First-principles data

Q: What does HSE06 give for Ti4C2SbTe [P-6m2] (at the lattice parameters of Hf4C2SbTe)?
A: The electronic DOS in a window of about ±0.2 eV centered on the Fermi energy is 0.499 states/eV per atom.

Task: estimate the r2SCAN result for Be3CdS2Se2 [R3m] (remark: without LO-TO splitting).
Answer: highest phonon wavenumber at q = 0 (without LO–TO splitting) 618 cm⁻¹